{"formula": "low-density a-InGaZnO4 (ρ = 5.53 g/cm³)", "case": "O atom (bonded to 1 In, 1 Ga and 2 Zn; 2.59 Å from the defect) at an O vacancy holding one H (charge -1; as H on metal; the missing O was bonded to 2 In, 1 Ga and 1 Zn; nearest metals Zn at 1.9 Å, Ga at 2.0 Å, In at 2.6 Å, In at 2.8 Å and Ga at 3.2 Å)", "xc": "HSE06 on r2SCAN geometries", "remark": "such values missed their lab check; a learned potential made the glass; metals trap two of the electrons, and in HSE06 such forms are almost never as stable as charge +1; the sign means little, as η is near 1", "¹⁷O quadrupolar coupling constant C_Q [MHz]": 3.34}